Simulation summary

When titanium chromium oxide (TiCr3O6) in R3 (-2% uniaxial strain parallel to [1-100]) is calculated with PBEsol, the lattice constant c is 13.93 Å, the density is 5.263 g/cm³, the mean distance to the nearest neighbour is 1.940 Å, the shortest distance from Cr to its first shell of neighbours is 1.934 Å, the longest distance from Cr to its first shell of neighbours is 2.019 Å and the mean transverse strain is 0.695 %.

We ran PBE on the Mg-Dy-Ni compound MgDy2Ni2 in P4/mbm and found that its lattice constant a is 7.313 Å and its lattice constant c is 3.742 Å.

When GePb6C in Pm is calculated with LDA, the volume is 26.2 Å³ per atom.

We ran rev-vdW-DF2 on Nb4S5Se3 in P3m1 (+3% biaxial strain parallel to (0001)) and found that its volume is 21.4 Å³ per atom.

When RbCu4S3 in P4/mmm (+3.6% shear strain between [110] and [001]) is calculated with PBE, the mean distance to the nearest neighbour is 2.470 Å, the shortest distance from Rb to its first shell of neighbours is 3.386 Å and the longest distance from Rb to its first shell of neighbours is 3.950 Å.

We ran rev-vdW-DF2 on Mg4S2SeTe in P3m1 (under biaxial strain of -4.5% in the (0001) plane, other dimensions fixed) and found that its calculated band gap is 1.15 eV.

When Hg3Zn5S8 in P3m1 (+1% biaxial strain in the (0001) plane) is calculated with PBE, the strain normal to the (0001) plane is -0.664 %.

When tungsten molybdenum rhenium selenide (WMo2ReSe8) in P-6m2 is calculated with GFN1-xTB (tight binding) (remark: doubtful: it relaxed to a cell whose proportions differ from the given one's by over 8%), the volume is 19.5 Å³ per atom.

We ran PBE on an ultrathin sheet of copper oxide (CuO) and found that its work function is 4.95 eV.

When Mg2GeSiO6 in R3 (under biaxial strain of +2% in the (0001) plane, other dimensions fixed) is calculated with SevenNet-0 (machine-learned potential), the energy relative to the unstrained cell is 11.46 meV/atom and the mean in-plane stress, positive in tension is 9.209 GPa.

When ZnAl2S2Se2 in Cmm2 is calculated with r2SCAN, the calculated smallest direct gap is 2.753 eV.

When indium aluminum oxide (InAlO3) in R32 is calculated with HSE06@PBE, the calculated smallest direct gap is 4.237 eV.